Computed values

With a mean-field microkinetic model on r2SCAN+rVV10//rev-vdW-DF2 (worse than guessing on published processes), we obtain for the thermal ALD cycle WO2Cl2 / purge / HCHO / purge for W on W(110) (doses: 10 Pa for 2 s then 100 Pa for 10 s, with 5 s purges) (remark: this model missed its lab check; saturation is unsure, as dense layers rebuild the surface; no growth of W; that may be false, as this functional puts deposition too far uphill) a net W growth per cycle at 400 °C of 0.00 atoms/nm².